First-principles data

With r2SCAN, we obtain for the (110) surface of Ni2AuCu (space group P4mm) (3.8 Å film) (remark: doubtful: it includes the strain energy of another functional's geometry) a specific surface energy of 1.7 J m-2. Calculations on the (110) surface of CaY2Se4 (space group Imma) (5.8 Å film) with r2SCAN yield a specific surface energy of 0.4 J m-2. With LDA, we obtain for the RbK2Cl3 (010) surface (space group Immm) (thickness t = 12.7 Å) (remark: doubtful: it includes the strain energy of another functional's geometry) a specific surface energy of 0.2 J m-2. With HSE06, we obtain for the Bi2InO4F (010) surface (space group C2/m) (thickness t = 3.4 Å) a specific surface energy of 0.4 J m-2. Calculations on the (110) surface of Nb3W4Mo (space group P4mm) (4.5 Å film) with HSE06 (remark: doubtful: it includes the strain energy of another functional's geometry) yield a specific surface energy of 3.1 J m-2. With r2SCAN+D4+SOC, we obtain for the K2AgAuTe2 (11-20) surface (space group P-6m2) (thickness t = 4.7 Å) (remark: doubtful: it includes the strain energy of another functional's geometry) a specific surface energy of 0.4 J m-2. Calculations on the (11-20) surface of ScSe (space group P-6m2) (16.3 Å film) with r2SCAN+rVV10 yield a specific surface energy of 1.0 J m-2. With r2SCAN, we obtain for the (010) surface of Cd3S2Se (space group Fdd2) (18.8 Å film) a specific surface energy of 0.4 J m-2.